{"compound": "Ga4Al4P5As3", "space_group": "Cm", "system": "Sn substituting for P (site 2 of 5), 1 in 10", "method": "r²SCAN", "remark": "doubtful: the moment doesn't fit the electron count, so bands are partly filled on this k-mesh", "net spin moment of the cell [μB]": 0.556, "largest spin moment on one atom [μB]": 0.070}